When a neutral In atom on Si's site in clean strained-Si (001) surface (2×1, +3.0% in-plane strain) (2.51 nm² supercell) is calculated with RPBE//r2SCAN+rVV10 (remark: r2SCAN+rVV10 missed its lab check; a bare dimer is flat rather than buckled in some state; a structure isn't fully relaxed; includes a rearrangement of the surface; its electronic state is in doubt; on this stretched face a flat dimer may be lower; the reference has a trapped carrier, so it depends on that one's depth), the E_seg(9→3), site below a dimer row, negative = favourable is -0.98 eV.